Simulation summary

amorphous silicon barium oxynitride (Ba/(Si+Ba) = 0.25, N/(N+O) = 0.51) by r²SCAN+rVV10 (remark: a learned potential made the glass; this method failed its lab check; its conductivities tend to be low) → Allen-Feldman thermal conductivity at 600 K 0.838 W/m-K
a-SiO2–Na2O (67.5 mol% SiO2, 32.5 mol% Na2O) by r²SCAN+rVV10 (remark: a learned potential made the glass; this method failed its lab check; its conductivities tend to be low) → Allen-Feldman thermal conductivity at 100 K 0.413 W/m-K, Allen-Feldman thermal conductivity at 150 K 0.540 W/m-K, Allen-Feldman thermal conductivity at 200 K 0.620 W/m-K, Allen-Feldman thermal conductivity at 250 K 0.675 W/m-K, Allen-Feldman thermal conductivity at 400 K 0.769 W/m-K, Allen-Feldman thermal conductivity at 500 K 0.803 W/m-K
amorphous Ge23Si6Se71 by r²SCAN+rVV10 (remark: a learned potential made the glass; this method failed its lab check; its conductivities tend to be low) → Allen-Feldman thermal conductivity at 600 K 0.139 W/m-K
a-Ge0.43Si0.19Te0.38 by r²SCAN+rVV10 (remark: a learned potential made the glass; this method failed its lab check; its conductivities tend to be low) → Allen-Feldman thermal conductivity at 600 K 0.178 W/m-K
amorphous hafnium lanthanum oxynitride (La/(Hf+La) = 0.43, N/(N+O) = 0.28) by r²SCAN+rVV10 (remark: a learned potential made the glass; this method failed its lab check; its conductivities tend to be low) → Allen-Feldman thermal conductivity at 100 K 0.394 W/m-K, Allen-Feldman thermal conductivity at 150 K 0.520 W/m-K, Allen-Feldman thermal conductivity at 200 K 0.610 W/m-K, Allen-Feldman thermal conductivity at 250 K 0.673 W/m-K, Allen-Feldman thermal conductivity at 400 K 0.770 W/m-K, Allen-Feldman thermal conductivity at 500 K 0.799 W/m-K
a-Zn0.79In0.13Sn0.08Ox by r²SCAN+rVV10 (remark: a learned potential made the glass; this method failed its lab check; its conductivities tend to be low) → Allen-Feldman thermal conductivity at 600 K 0.892 W/m-K
a-Hf0.78Ba0.22O1.78 by r²SCAN+rVV10 (remark: a learned potential made the glass; this method failed its lab check; its conductivities tend to be low) → Allen-Feldman thermal conductivity at 600 K 0.771 W/m-K
amorphous Ti67Nb27Ta6 oxide by r²SCAN+rVV10 (remark: a learned potential made the glass; this method failed its lab check; its conductivities tend to be low) → Allen-Feldman thermal conductivity at 600 K 1.19 W/m-K
amorphous Ge87Si13 oxide by r²SCAN+rVV10 (remark: a learned potential made the glass; this method failed its lab check; its conductivities tend to be low) → Allen-Feldman thermal conductivity at 100 K 0.365 W/m-K, Allen-Feldman thermal conductivity at 150 K 0.454 W/m-K, Allen-Feldman thermal conductivity at 200 K 0.506 W/m-K, Allen-Feldman thermal conductivity at 250 K 0.540 W/m-K, Allen-Feldman thermal conductivity at 400 K 0.599 W/m-K, Allen-Feldman thermal conductivity at 500 K 0.620 W/m-K
a-Y0.72Al0.15Hf0.13O1.565 by r²SCAN+rVV10 (remark: a learned potential made the glass; this method failed its lab check; its conductivities tend to be low) → Allen-Feldman thermal conductivity at 100 K 0.462 W/m-K, Allen-Feldman thermal conductivity at 150 K 0.641 W/m-K, Allen-Feldman thermal conductivity at 200 K 0.763 W/m-K, Allen-Feldman thermal conductivity at 250 K 0.845 W/m-K, Allen-Feldman thermal conductivity at 400 K 0.968 W/m-K, Allen-Feldman thermal conductivity at 500 K 1.00 W/m-K
a-Ge0.35As0.3Se0.35 by r²SCAN+rVV10 (remark: a learned potential made the glass; this method failed its lab check; its conductivities tend to be low) → Allen-Feldman thermal conductivity at 600 K 0.188 W/m-K
a-Si0.56Al0.17Ge0.16Zr0.11O1.915 by r²SCAN+rVV10 (remark: a learned potential made the glass; this method failed its lab check; its conductivities tend to be low) → Allen-Feldman thermal conductivity at 600 K 0.948 W/m-K
amorphous In87Ge13 oxide by r²SCAN+rVV10 (remark: a learned potential made the glass; this method failed its lab check; its conductivities tend to be low) → Allen-Feldman thermal conductivity at 100 K 0.441 W/m-K, Allen-Feldman thermal conductivity at 150 K 0.572 W/m-K, Allen-Feldman thermal conductivity at 200 K 0.660 W/m-K, Allen-Feldman thermal conductivity at 250 K 0.718 W/m-K, Allen-Feldman thermal conductivity at 400 K 0.806 W/m-K, Allen-Feldman thermal conductivity at 500 K 0.832 W/m-K
amorphous As26Si23Te51 by r²SCAN+rVV10 (remark: a learned potential made the glass; this method failed its lab check; its conductivities tend to be low) → Allen-Feldman thermal conductivity at 100 K 0.109 W/m-K, Allen-Feldman thermal conductivity at 150 K 0.114 W/m-K, Allen-Feldman thermal conductivity at 200 K 0.117 W/m-K, Allen-Feldman thermal conductivity at 250 K 0.118 W/m-K, Allen-Feldman thermal conductivity at 400 K 0.120 W/m-K, Allen-Feldman thermal conductivity at 500 K 0.120 W/m-K
a-Al0.67Si0.27Zr0.06O1.665 by r²SCAN+rVV10 (remark: a learned potential made the glass; this method failed its lab check; its conductivities tend to be low) → Allen-Feldman thermal conductivity at 600 K 1.45 W/m-K
a-Bi0.41La0.3W0.19Te0.1O1.835 by r²SCAN+rVV10 (remark: a learned potential made the glass; this method failed its lab check; its conductivities tend to be low) → Allen-Feldman thermal conductivity at 600 K 0.507 W/m-K
a-Ge0.19Sb0.45S0.36 by r²SCAN+rVV10 (remark: a learned potential made the glass; this method failed its lab check; its conductivities tend to be low) → Allen-Feldman thermal conductivity at 100 K 0.142 W/m-K, Allen-Feldman thermal conductivity at 150 K 0.151 W/m-K, Allen-Feldman thermal conductivity at 200 K 0.155 W/m-K, Allen-Feldman thermal conductivity at 250 K 0.157 W/m-K, Allen-Feldman thermal conductivity at 400 K 0.159 W/m-K, Allen-Feldman thermal conductivity at 500 K 0.160 W/m-K
amorphous In75Zn19Sn6 oxide by r²SCAN+rVV10 (remark: a learned potential made the glass; this method failed its lab check; its conductivities tend to be low) → Allen-Feldman thermal conductivity at 600 K 0.896 W/m-K
amorphous silicon lanthanum oxynitride (La/(Si+La) = 0.17, N/(N+O) = 0.47) by r²SCAN+rVV10 (remark: a learned potential made the glass; this method failed its lab check; its conductivities tend to be low) → Allen-Feldman thermal conductivity at 100 K 0.365 W/m-K, Allen-Feldman thermal conductivity at 150 K 0.551 W/m-K, Allen-Feldman thermal conductivity at 200 K 0.691 W/m-K, Allen-Feldman thermal conductivity at 250 K 0.796 W/m-K, Allen-Feldman thermal conductivity at 400 K 0.983 W/m-K, Allen-Feldman thermal conductivity at 500 K 1.05 W/m-K
amorphous Sb22Te65Se13 by r²SCAN+rVV10 (remark: a learned potential made the glass; this method failed its lab check; its conductivities tend to be low) → Allen-Feldman thermal conductivity at 600 K 0.158 W/m-K
a-Ge0.26Si0.07Te0.67 by r²SCAN+rVV10 (remark: a learned potential made the glass; this method failed its lab check; its conductivities tend to be low) → Allen-Feldman thermal conductivity at 600 K 0.130 W/m-K
a-Ge0.44As0.2Te0.36 by r²SCAN+rVV10 (remark: a learned potential made the glass; this method failed its lab check; its conductivities tend to be low) → Allen-Feldman thermal conductivity at 100 K 0.156 W/m-K, Allen-Feldman thermal conductivity at 150 K 0.165 W/m-K, Allen-Feldman thermal conductivity at 200 K 0.169 W/m-K, Allen-Feldman thermal conductivity at 250 K 0.170 W/m-K, Allen-Feldman thermal conductivity at 400 K 0.172 W/m-K, Allen-Feldman thermal conductivity at 500 K 0.173 W/m-K
amorphous Sb45Ag5Se50 by r²SCAN+rVV10 (remark: a learned potential made the glass; this method failed its lab check; its conductivities tend to be low) → Allen-Feldman thermal conductivity at 600 K 0.171 W/m-K
a-Ge0.11As0.09P0.12Se0.68 by r²SCAN+rVV10 (remark: a learned potential made the glass; this method failed its lab check; its conductivities tend to be low) → Allen-Feldman thermal conductivity at 600 K 0.149 W/m-K